Calculations on a slab cut parallel to the (11-20) plane of CdS (approximately 8 Å thick) with PBE yield a valence band maximum below the vacuum level of 6.13 eV. With r²SCAN, we obtain for the (010) surface of TiNbMo2 (space group Imm2) (4.5 Å film) a computed bandgap of 0.00 eV. With rigid-ion Morse (force field), we obtain for cubic ZnO (space group F-43m, No. 216) a bulk elastic modulus of 152 GPa. As measured, ZnO (wurtzite, P63mc) has a bulk modulus of 139 GPa (low-temperature limit). With r2SCAN+D3(BJ), we obtain for an isolated sheet of 2H-SnS2 (space group P-3m1, No. 164) (5L) a valence band maximum below the vacuum level of 6.89 eV. Experiment gives SnS2 (P-3m1) an ionisation energy of 6.44 eV (single crystal, 300 K, slight surface contamination, possible band bending, XPS). Calculations on 4H-Ge(10-10) (H-terminated 10.4 Å slab) with PBEsol yield a surface energy referenced to the bulk and molecular H2 of 0.315 J/m². With r2SCAN+rVV10, we obtain for a neutral vacancy on the Hg sublattice in tetragonal HgZnSiSe4 (space group I-4, No. 82) (supercell of 35 atoms) a largest single-site spin moment (m_max) of 0.145 μB. With r²SCAN, we obtain for a neutral vacancy on the Si sublattice in wurtzite SiC (in-plane strain: +1.5% biaxial, plane: (0001), cell size: 36 atoms, μ_C at the C-rich limit) (remark: doubtful: it includes the strain energy of another functional's geometry) an energy of formation of 7.27 eV. With PBEsol, we obtain for GaAl4As5 (space group Imm2) a lowest optical-branch frequency at the BZ center (negative for an imaginary mode) of 67.53 cm^-1 and an average electronic part of the relative permittivity of 10.27. Calculations on trigonal CaZn2Sb2(11-20) (space group P-3m1, No. 164) (4.5 Å thin film) with PBE yield a valence band maximum below the vacuum level of 4.63 eV. With PBEsol, we obtain for tetragonal ScCo2Si2 (space group I4/mmm, No. 139) a lattice parameter along the a axis of 3.735 angstrom, a c lattice constant of 9.552 angstrom, a density ρ of 5.457 g/cc, a mean distance to the closest neighbouring atom of 2.358 angstrom and a separation of the closest pair of atoms of 2.224 angstrom. With PBE+D3(BJ), we obtain for the (11-20) surface of Ga2NAs (space group P3m1) (7.3 Å film) a valence band maximum below the vacuum level of 4.92 eV. Calculations on HgCd3S3Se (space group P3m1) with r²SCAN yield a lattice parameter along the a axis of 4.220 angstrom and a c lattice constant of 13.74 angstrom.